{"compound": "Sb2 Sc6 Se1 Te3", "space_group": "C2/m", "method": "r²SCAN", "average interband ε₂ between 800 and 2500 nm": 15}
{"compound": "C3 Mo2 Ti2", "space_group": "C2/m", "method": "r²SCAN", "average interband ε₂ between 800 and 2500 nm": 28}
{"compound": "Ga8 La3", "space_group": "Immm", "method": "r²SCAN", "average interband ε₂ between 800 and 2500 nm": 37}
{"compound": "Au5 Pd2 Zn5", "space_group": "C2/m", "method": "r²SCAN", "average interband ε₂ between 800 and 2500 nm": 42}
{"compound": "Sc2VRu5Si2", "space_group": "P4/mbm", "method": "r²SCAN", "average interband ε₂ between 800 and 2500 nm": 18}
{"compound": "Cu1 Pt3 Zn1", "space_group": "C2/c", "method": "r²SCAN", "average interband ε₂ between 800 and 2500 nm": 42}
{"compound": "La2PdCu3Ge4", "space_group": "P-4m2", "method": "r²SCAN", "average interband ε₂ between 800 and 2500 nm": 32}
{"compound": "Sc6 Se2 Si1 Te3", "space_group": "C2/m", "method": "r²SCAN", "average interband ε₂ between 800 and 2500 nm": 11}
{"compound": "CmIr3P", "space_group": "I4mm", "method": "r²SCAN", "average interband ε₂ between 800 and 2500 nm": 44}
{"compound": "Hf2SnC MAX phase", "method": "r²SCAN", "average interband ε₂ between 800 and 2500 nm": 21}
{"compound": "Mg2TaPd9", "space_group": "P4/mmm", "method": "r²SCAN", "average interband ε₂ between 800 and 2500 nm": 27}
{"compound": "Cu1 Ni1 Ti1", "space_group": "Pnma", "method": "r²SCAN", "average interband ε₂ between 800 and 2500 nm": 18}
{"compound": "YPtB4", "space_group": "I4/mmm", "method": "r²SCAN", "average interband ε₂ between 800 and 2500 nm": 26}
{"compound": "As1 In1 Pt6", "space_group": "P4/mmm", "method": "r²SCAN", "average interband ε₂ between 800 and 2500 nm": 32}
{"compound": "Ni1 Pt5", "space_group": "P4/mmm", "method": "r²SCAN", "average interband ε₂ between 800 and 2500 nm": 52}
{"compound": "Cu1 La2 Ni4 Sb3", "space_group": "P-4m2", "method": "r²SCAN", "average interband ε₂ between 800 and 2500 nm": 30}